crystal & symmetry & functional & remark & energy of mixing from In2SSe2 and Ga2SSe2 in the I41md structure [meV/atom] \\
\hline
InGaSSe2 & Cc & HISS & doubtful: it includes the strain energy of another functional's geometry & -2.793 \\